According to r²SCAN, Nb<sub>2</sub>Zn<sub>3</sub>Al<sub>3</sub> (#47) (spin-orbit: if heavy) has a phonon-limited resistivity at room temperature along the most conductive direction (r2SCAN, with any spin-orbit correction) of 10.93 micro-ohm cm, a resistivity along the most resistive direction divided by that along the least resistive (r²SCAN, any spin-orbit correction included) of 1.12, a ρ<sub>ph</sub>(77 K) from Ziman's formula (r2SCAN, with any SOC correction) of 1.25 micro-ohm cm, a temperature coefficient of the phonon-limited resistivity at room temperature (r2SCAN, with any spin-orbit correction) of 0.387 % per K, a Drude momentum relaxation time of electrons at room temperature in r2SCAN, with any spin-orbit coupling correction included of 16.8 fs and an unscreened plasma frequency (r2SCAN, spin-orbit corrected where applicable) of 5.00 eV. At the r²SCAN+U+rVV10 level, TiV<sub>2</sub>Cl<sub>6</sub> (#162) shows an energy gain of noncollinear order over the lowest collinear state of 0.0 meV per magnetic atom, an energy gain of noncollinear order at fixed geometry of 0.0 meV per magnetic atom, a noncoplanar energy gain ΔE vs. the lowest collinear or coplanar spin arrangement of 0.0 meV per magnetic atom, an energy gain ΔE of the lowest spin order identified, collinear or noncollinear, vs. the candidate's own order of 0.0 meV per magnetic atom, a resultant moment per magnetic site with spin orientations relaxed of 1.33 μB and a magnetization allowing for noncollinear spins of 0.23 T. According to r²SCANh, of the electrons alone, at long wavelengths, BiInO<sub>3</sub> (#62) has a Δn of 0.055 and an index of refraction of 2.317. At the the Boltzmann equation for a metal (on r²SCAN's electron-phonon coupling, with PBEsol's spin-orbit correction) level, Mg<sub>6</sub>GeSb (#129) (spin-orbit: if heavy) shows an intrinsic (phonon-limited) resistivity ρ<sub>e</sub>-ph at room temperature (r²SCAN plus SOC correction, if any) of 16.38 micro-ohm cm, a phonon-limited electrical resistivity at room temperature in the lowest-resistivity direction of 11.03 micro-ohm cm, a maximum-to-minimum directional resistivity ratio of 51.55, an electron mean free path λ at room temperature (r2SCAN, with any SOC correction) of 19.6 nm, a Drude momentum relaxation time of electrons at room temperature in r2SCAN, with any spin-orbit coupling correction included of 21.9 fs and a r2SCAN resistivity of a square wire of width 8 nm at room temperature, including any spin-orbit correction of 28.6 micro-ohm cm. At the HSE06+D3 level, Zn(NO<sub>2</sub>)F<sub>3</sub> (#176) shows a computed direct band gap of 4.92 eV, a theoretical density of 3.05 g/cm^3 and an E<sub>hull</sub> (compound itself excluded from the hull) of 96 meV per atom. At the r²SCAN level, LiBe<sub>2</sub>AlS<sub>4</sub> (#121) shows an atomic volume of 16.8 Å³ per atom. According to r²SCAN, KBeN (I4/mmm) has a bulk modulus B of 33 GPa. At the r²SCAN level, LiLa<sub>2</sub>Mg<sub>16</sub> (#160) shows a bulk modulus B of 38 GPa. At the DD-r²SCANH with spin-orbit coupling level, Ga<sub>4</sub>SiO<sub>8</sub> (#12) shows a difference between the lowest direct and fundamental band gaps (E<sub>dir</sub> − E<sub>g</sub>) in DD-r2SCANH of 0.02 eV. At the r²SCAN+rVV10 level, YTe<sub>3</sub>(010) (#63) shows a surface formation energy of 0.19 J m-2. At the GGA-PBEsol level, Ca<sub>5</sub>Sm<sub>2</sub>Rh(151) (#63) shows a surface formation energy of 0.63 J m-2. At the AMSET without the carriers' screening of phonons (r²SCAN's bands fitted to HSE06's, with spin-orbit coupling) level, Au<sub>3</sub>AsS<sub>3</sub> (#215) shows a polar optical phonon (POP) fraction of intrinsic electron scattering at 600 K of 94 %, a best-to-worst-axis S²σ ratio at 600 K from AMSET, at the electron concentration that maximizes the best-axis S²σ of 1.0, a (S²σ)_max along the best-performing axis (n-type, T = 600 K, AMSET) of 7.7 μW/(cm K²), an electrical conductivity at an electron concentration of 10¹⁹ cm⁻³ and 600 K (AMSET) of 53 S/cm and an electron drift mobility μ computed using AMSET at a carrier density of 10¹⁹ cm⁻³ and 600 K of 33 cm2/V·s.